First-principles data

crystal; space group; system; method; remark; surface energy σ [J/m²]
SSc₃Te(001) slab; P2₁/m, monoclinic; -; DFT-r2SCAN; -; 0.94
Co₃Fe₁₃(211) slab; Pm-3m, cubic; -; DFT-r2SCAN; -; 2.73
Sc5As4S; Immm; (105) surface; DFT-r2SCAN; -; 0.70
A15 SiW₃(210) slab; Pm-3n, cubic; -; DFT-r2SCAN; -; 2.94
Bi₃InSe₆(0001) slab; R3m, rhombohedral; -; r2SCAN+rVV10; -; 0.15
Ba₂MgO₆Se(311) slab; Fm-3m, cubic; -; DFT-r2SCAN; may be polar; 1.13
Ni2InGe; P21/m; (001) surface, no spin; DFT-r2SCAN; -; 1.06
C₃Nb₂Zr₂(001) slab; C2/m, monoclinic; -; DFT-r2SCAN; -; 2.32
Ni₃Fe₂(SeO₃)₆·2H₂O(001) slab; P-1, triclinic; -; r2SCAN+U+rVV10; -; 0.32
NbReSi(110) slab; Ima2, orthorhombic; -; DFT-r2SCAN; -; 2.66
cubic BiLi₃(210) slab; -; -; r2SCAN+rVV10; -; 0.70
MgO₆Sr₂W(111) slab; C2/m, monoclinic; -; DFT-r2SCAN; -; 1.23
Al₂MgTe₄(100) slab; I-4, tetragonal; -; DFT-r2SCAN; -; 0.45
Ruddlesden–Popper K₂O₇SrTa₂(001) slab; -; -; DFT-r2SCAN; -; 0.24
Al₁₂Sr(301) slab; I4/mmm, tetragonal; -; DFT-r2SCAN; -; 0.93
Ca₄CrN₄(001) slab; Pnma, orthorhombic; NM calculation; DFT-r2SCAN; -; 0.88
Pb₃SnTe₄(01-18) slab; R-3m, rhombohedral; -; r2SCAN+rVV10; -; 0.32
Rh₂Te₂Y₅(100) slab; Cmce, orthorhombic; -; DFT-r2SCAN; -; 0.44
AsMnTi(11-21) slab; P-62m, hexagonal; -; r2SCAN+rVV10; -; 1.63
CuPd₆Zn₂(301) slab; P4₂/mnm, tetragonal; -; DFT-r2SCAN; -; 1.49
La3O3Se; C2/m; (20-1) surface; DFT-r2SCAN; perhaps lowered by a distortion; 0.68
Sb₃Se₄(001) slab; C2/m, monoclinic; -; r2SCAN+D4; -; 0.12
WZn₃(211) slab; Pm-3m, cubic; -; DFT-r2SCAN; -; 2.19
B₄TiV(10-12) slab; P6/mmm, hexagonal; -; DFT-r2SCAN; -; 2.65
N₁₂Ta₁₁V(21-31) slab; R32, rhombohedral; -; DFT-r2SCAN; -; 3.29
TaW15B16; C2; (51-1) surface; DFT-r2SCAN; -; 2.43
ordered Mg₀.₇₅Zn₀.₂₅Te(010) slab; Pmn2₁, orthorhombic; -; DFT-r2SCAN; -; 0.30
MgZr₈(301) slab; I4/mmm, tetragonal; -; DFT-r2SCAN; -; 1.56
Y8Ni8CuBi7; F-43m; (331) surface, no spin; DFT-r2SCAN; -; 1.25
orthorhombic GeS(001) slab; Pnma, orthorhombic; -; r2SCAN+D4; -; 0.33
C₂NZr₃(10-13) slab; P-3m1, trigonal; -; DFT-r2SCAN; -; 2.00
Rh₂ScTl(111) slab; Fm-3m, cubic; -; DFT-r2SCAN; -; 1.75